First-principles data

r²SCAN predicts that an added Ti atom in a-Cu50Zr50 (relaxed from the largest voids, mean over sites) (remark: this method missed its lab check; a learned potential made the glass; single hops understate the barrier to diffusion) has a minimum single-hop barrier of 0.70 eV.
r²SCAN gives an added Nb atom in a-ZrB2 (relaxed from the largest voids, mean over sites) (remark: this method missed its lab check; a learned potential made the glass; single hops understate the barrier to diffusion) a minimum single-hop barrier of 1.92 eV and a saddle-point solution energy of the lowest-barrier hop vs. bulk Nb of 2.14 eV.